Within DFT-PBEsol, CaGaAlSe2TeS [P1] is found to have a calculated lowest direct bandgap of 2.051 eV.
Within optB88-vdW, Ag4Co [Ibam] (-0.75% uniaxial strain along [100]) is found to have a mean density of states in a window of roughly ±0.2 eV centred on E_F of 0.723 states/eV per atom, a spin polarization near the Fermi level of -59.95 % and a largest local spin magnetic moment μ_spin of 1.551 μB.
Within r²SCAN-L, CoNi [Pmma, No. 51] (under an applied pressure of 20 GPa) is found to have a calculated bandgap of 0.0 eV.
Hg2SSe [R3m] (R3m order with 50% unlike pairs) was studied in PBEsol+D3 (remark: doubtful: it includes the strain energy of another functional's geometry), where its E − E(R3m order, 25% unlike pairs) equals 0.092 meV per atom.
Within PBEsol+SOC, FrMnSb [P4/nmm, No. 129] is found to have a net spin moment of 0.0 Bohr magnetons per atom.
infinite-layer SrCuO2 [P4/mmm, No. 123] ((100)-plane biaxial strain: -1.2%) was studied in DFT-PBEsol, where its calculated bandgap equals 0.0 eV. As measured, unstrained SrCuO2 (phase not stated) has an optical gap of 1.8 eV.
Within PET-MAD-S 1.6 (machine-learned potential), Hg2Cd2S2TeSe [P4/mmm] is found to have a minimum optical phonon frequency ω_min at the Γ point (imaginary modes negative) of -27.68 1/cm.
Hf3TiO8 [R-3m, No. 166] (under an applied pressure of 4 GPa) was studied in DFT-HSE06, where its volumetric strain equals -1.385 %.